Calculated properties

Task: estimate the r²SCAN+D3(BJ)-ATM result for a neutral hydrogen interstitial defect in Ca3N (space group P6_3/mcm) (supercell of 24 atoms, under calcium-rich conditions) (remark: doubtful: it includes the strain energy of another functional's geometry).
Answer: defect formation energy -0.75 eV

Q: What does LDA give for neutral interstitial aluminum in YGa4Al (space group Pmma) (48-atom supercell, referenced to the pure elements) (remark: doubtful: it includes the strain energy of another functional's geometry)?
A: The defect formation energy is -0.24 eV.

Task: estimate the vdW-DF3-opt1 result for neutral antisite boron on the aluminum sublattice (site 1 of 5) in Al5BN3As3 (space group P3m1) (48-atom supercell, referenced to the pure elements) (remark: doubtful: it includes the strain energy of another functional's geometry).
Answer: defect formation energy 3.47 eV

Task: estimate the r2SCAN result for a neutral lithium interstitial defect in Cd3Zn2S3Se2 (space group Imm2) (30-atom supercell, referenced to the pure elements).
Answer: defect formation energy 0.20 eV

Task: estimate the PBEsol result for a neutral missing platinum atom (site 1 of 4) in Pt4Cu2Al9 (space group P3m1) (45-atom supercell, referenced to the pure elements).
Answer: defect formation energy 3.14 eV

Q: What does PBEsol+D3(BJ) give for a neutral Se vacancy (site 3 of 3) in In4Ga2Te3Se3 (space group P3m1) (36-atom cell, from the pure elements) (remark: doubtful: it includes the strain energy of another functional's geometry)?
A: The defect formation energy is 2.74 eV.

Q: What does PBEsol give for neutral antisite tellurium on the palladium sublattice in kotulskite (PdTe) (supercell of 32 atoms, under tellurium-rich conditions)?
A: The defect formation energy is 1.27 eV.

Task: estimate the r²SCAN+SOC result for a neutral missing tantalum atom (next to 4 Ta and 4 W) in Ta3W (space group P4/mmm) (supercell of 32 atoms, under tungsten-rich conditions) (remark: doubtful: it includes the strain energy of another functional's geometry).
Answer: defect formation energy 3.79 eV

Q: What does PBEsol give for a neutral missing magnesium atom (site 1 of 3) in Mg9In4 (space group I4/m) (supercell of 39 atoms, under magnesium-rich conditions) (remark: doubtful)?
A: The defect formation energy is 0.75 eV.

Q: What does r2SCAN give for neutral antisite ruthenium on the platinum sublattice (next to 8 Pt and 4 Ru) in Ru4Pt3 (space group I4/mmm) (supercell of 35 atoms, under ruthenium-rich conditions)?
A: The defect formation energy is 0.36 eV.

Q: What does r2SCAN give for a neutral Sn vacancy (next to 4 Ge) in SnGe4Si (space group P1) (24-atom cell, from the pure elements)?
A: The defect formation energy is 2.51 eV.

Task: estimate the r²SCAN+SOC result for a neutral Al-on-Sc antisite in Sc2AuAl3 (space group R-3m) (24-atom cell, from the pure elements) (remark: doubtful: it includes the strain energy of another functional's geometry).
Answer: defect formation energy 1.85 eV

Task: estimate the r2SCAN result for a neutral Al-on-V antisite in VRh6Al (space group P4/mmm) (32-atom cell, from the pure elements).
Answer: defect formation energy -0.11 eV

Task: estimate the MACE-MPA-0 (machine-learned potential) result for a neutral missing yttrium atom (next to 1 Ge and 6 Pd) in Y4Pd3Ge (space group Pmm2) (32-atom supercell, referenced to the pure elements).
Answer: defect formation energy 2.97 eV

Q: What does PBEsol give for a neutral missing sodium atom in NaIrS2 (space group R-3m) (28-atom supercell, referenced to the pure elements)?
A: The defect formation energy is 1.77 eV.

Q: What does r²SCAN+rVV10 give for a neutral hydrogen interstitial defect in Pd3As (space group P1) (supercell of 32 atoms, under palladium-rich conditions) (remark: doubtful: it includes the strain energy of another functional's geometry)?
A: The defect formation energy is 0.11 eV.

Q: What does PBEsol give for a neutral Ir vacancy (next to 4 Fe and 8 Ir) in FeIr2 (space group C2/c) (48-atom cell, Fe-rich)?
A: The defect formation energy is 1.89 eV.

Q: What does PBEsol give for a neutral missing arsenic atom (next to 3 Rh and 6 Zr) in ZrRhAs (space group P31m) (27-atom supercell, referenced to the pure elements)?
A: The defect formation energy is 4.04 eV.

Task: estimate the MACE-MPA-0 (machine-learned potential) result for a neutral oxygen interstitial defect in TaNb15 (space group Cmmm) (supercell of 32 atoms, under niobium-rich conditions).
Answer: defect formation energy -3.00 eV

Q: What does r2SCAN give for a neutral S-on-Se antisite (site 2 of 2) in Pb7S3Se4 (space group C2/m) (42-atom cell, from the pure elements)?
A: The defect formation energy is 0.00 eV.

Task: estimate the HSE06 result for a neutral hydrogen interstitial defect in Ti2Si3C5 (space group Imm2) (50-atom supercell, referenced to the pure elements) (remark: doubtful: it includes the strain energy of another functional's geometry).
Answer: defect formation energy 0.65 eV

Q: What does HSE06 give for neutral interstitial silicon in La2CuSi (space group R3m) (32-atom supercell, referenced to the pure elements) (remark: doubtful: it includes the strain energy of another functional's geometry)?
A: The defect formation energy is -1.04 eV.

Q: What does HSE06 give for a neutral missing indium atom (12-fold site) in BaPt4In6 (space group P-6m2) (33-atom supercell, referenced to the pure elements) (remark: doubtful: it includes the strain energy of another functional's geometry)?
A: The defect formation energy is 1.82 eV.

Task: estimate the LDA result for neutral interstitial nitrogen in In3Ga5N8 (space group Pm) (32-atom supercell, referenced to the pure elements) (remark: doubtful: it includes the strain energy of another functional's geometry).
Answer: defect formation energy 2.95 eV

Q: What does r²SCAN-L give for neutral interstitial aluminum in YbAl2Ge2 (space group P-3m1) (30-atom supercell, referenced to the pure elements) (remark: doubtful: it includes the strain energy of another functional's geometry)?
A: The defect formation energy is 2.05 eV.

Task: estimate the r2SCAN result for a neutral missing platinum atom (6-fold site) in Pt2BiSe3 (space group R-3m) (48-atom supercell, referenced to the pure elements) (remark: doubtful: it includes the strain energy of another functional's geometry).
Answer: defect formation energy 1.09 eV

Task: estimate the PET-OMAD-S (machine-learned potential) result for a neutral missing nitrogen atom (site 3 of 4) in HfZr2N2O3 (space group Cm) (32-atom supercell, referenced to the pure elements).
Answer: defect formation energy 4.14 eV

Q: What does rVV10 give for a neutral missing platinum atom (site 3 of 3) in HfPt3Se6Te2 (space group P3m1) (36-atom supercell, referenced to the pure elements)?
A: The defect formation energy is 2.32 eV.

Task: estimate the r2SCAN result for a neutral Ag vacancy (site 2 of 7) in Ag14GaSn (space group Amm2) (32-atom cell, from the pure elements).
Answer: defect formation energy 0.95 eV

Q: What does vdW-DF3-opt2 give for neutral interstitial magnesium in Mg3Y3Au2Al (space group P-62m) (27-atom supercell, referenced to the pure elements) (remark: doubtful: it includes the strain energy of another functional's geometry)?
A: The defect formation energy is 2.15 eV.

Q: What does r2SCAN give for a neutral missing oxygen atom (site 1 of 3) in BaRuCoO5 (space group C2/c) (32-atom supercell, referenced to the pure elements) (remark: doubtful)?
A: The defect formation energy is 2.53 eV.

Task: estimate the PBEsol result for a neutral Ge-on-Cu antisite in TaCuGe2 (space group P4/nmm) (32-atom cell, from the pure elements).
Answer: defect formation energy 2.23 eV